DFT results

In$_{3}$Ru [P4$_{2}$/mnm, No. 136], +3% uniaxial strain along [001]
functional: DFT-r2SCAN
mean transverse normal strain: -0.853 %

quartz (silica) [P3$_{2}$21, No. 154], +2% uniaxial strain along [11-20]
functional: DFT-PBEsol
mean transverse normal strain: -0.177 %

HfN (hafnium nitride) [P6$_{3}$/mmc, No. 194], +2.4% uniaxial strain along [0001]
functional: DFT-PBEsol
mean transverse normal strain: -0.468 %

Ni2CuAl3 [P4mm], +0.8% uniaxial strain along [001]
functional: DFT-PBEsol
mean transverse normal strain: -0.278 %

Ni$_{3}$PtCo$_{3}$ [R3m, No. 160], +2% uniaxial strain along [0001]
functional: DFT-PBEsol
mean transverse normal strain: -0.400 %

tetragonal BiOCl [P4/nmm], +1% uniaxial strain along [001]
functional: PBE+D3(BJ)
mean transverse normal strain: -0.173 %